We ran r²SCAN on orthorhombic SrMnN [Cmcm] and found that its mass per unit volume is 4.15 g/cc, its energy relative to competing phases is 129 meV atom⁻¹, its cohesive energy per atom is 3.83 eV atom⁻¹ and its D(E_F) is 0.51 per eV per atom.
We ran r²SCAN+rVV10 on tetragonal NaHgAs [I4/mmm] and found that its mass per unit volume is 4.95 g/cc, its energy relative to competing phases is 83 meV atom⁻¹ and its cohesive energy per atom is 1.90 eV atom⁻¹.
When cubic PaUOs₄ [F4̄3m] is calculated with r²SCAN, the mass per unit volume is 19.07 g/cc, the energy relative to competing phases is 64 meV atom⁻¹, the cohesive energy per atom is 7.60 eV atom⁻¹ and the D(E_F) is 1.34 per eV per atom.
We ran r²SCAN on tetragonal W₄MoSi [P4/nmm] and found that its mass per unit volume is 15.60 g/cc, its energy relative to competing phases is 19 meV atom⁻¹, its cohesive energy per atom is 7.15 eV atom⁻¹ and its D(E_F) is 0.32 per eV per atom.
We ran r²SCAN+rVV10 on monoclinic PdScTe₃ [Cm] and found that its mass per unit volume is 6.70 g/cc, its energy relative to competing phases is 22 meV atom⁻¹, its cohesive energy per atom is 4.11 eV atom⁻¹ and its D(E_F) is 0.32 per eV per atom.
We ran r²SCAN+rVV10 on tetragonal LaAu₂Sb₂ [P4/nmm] and found that its mass per unit volume is 10.28 g/cc, its cohesive energy per atom is 4.08 eV atom⁻¹ and its D(E_F) is 0.384 per eV per atom.
We ran r²SCAN on Mg4TaN4 [P-1] and found that its mass per unit volume is 5.21 g/cc, its energy relative to competing phases is 57 meV atom⁻¹ and its cohesive energy per atom is 4.85 eV atom⁻¹.
When Ba3YInSb4 [C2] is calculated with r²SCAN, the mass per unit volume is 5.03 g/cc, the energy relative to competing phases is 79 meV atom⁻¹ and the cohesive energy per atom is 3.64 eV atom⁻¹.
We ran r²SCAN on monoclinic CaLa₂IrO₆ [Pc] and found that its mass per unit volume is 7.06 g/cc, its energy relative to competing phases is 123 meV atom⁻¹ and its cohesive energy per atom is 6.10 eV atom⁻¹.
We ran r²SCAN+U on orthorhombic HfW₂O₅ [Cmcm] and found that its mass per unit volume is 9.52 g/cc and its energy relative to competing phases is 300 meV atom⁻¹.
We ran r²SCAN on Sc2Fe3Si3 [P4/nmm] and found that its mass per unit volume is 4.75 g/cc, its energy relative to competing phases is 21 meV atom⁻¹, its cohesive energy per atom is 5.07 eV atom⁻¹ and its D(E_F) is 0.45 per eV per atom.
When monoclinic Au₂Si₃Bi [C2/m] is calculated with r²SCAN, the mass per unit volume is 8.87 g/cc, the energy relative to competing phases is 43 meV atom⁻¹, the cohesive energy per atom is 3.82 eV atom⁻¹ and the D(E_F) is 0.23 per eV per atom.
When Rb8Ba6Lu6SnTe7O42 [R-3] is calculated with r²SCAN, the mass per unit volume is 7.11 g/cc, the energy relative to competing phases is 14 meV atom⁻¹ and the cohesive energy per atom is 4.97 eV atom⁻¹.
We ran r²SCAN+U on triclinic Cu₂FeF₆ [P1̄] and found that its mass per unit volume is 4.69 g/cc and its energy relative to competing phases is 22 meV atom⁻¹.
We ran r²SCAN on cubic Tl₂CoF₆ [F4̄3m] and found that its mass per unit volume is 6.51 g/cc, its energy relative to competing phases is 60 meV atom⁻¹ and its cohesive energy per atom is 3.62 eV atom⁻¹.
When CaMn2As2 [I4/mmm] is calculated with r²SCAN, the mass per unit volume is 4.87 g/cc, the energy relative to competing phases is 84 meV atom⁻¹ and the cohesive energy per atom is 3.69 eV atom⁻¹.